DFT results

Crystal  Case  Theory  Remark  log10(rate on TiN(100) / rate on Si3N4) at 150 °C  log10(rate on TiN(100) / rate on Si3N4) at 250 °C
clean TiN(100) vs. amorphous Si3N4 (4.3 NH2/nm², 4.3 NH/nm²)  initial uptake of hydridodimethylaluminium with no inhibitor, p_precursor = 10 Pa  transition-state theory on rev-vdW-DF2//r2SCAN+rVV10 (no better than guessing on published processes)  this method missed its lab check on sticking probabilities; first steps on ideal surfaces, not a film's selectivity; one patch of a glass that a learned potential made; the slab has a lower form; this approach missed its lab check on selectivity; uptake on Si3N4 may be too high; uptake on TiN(100) may be too high  0.0  0.0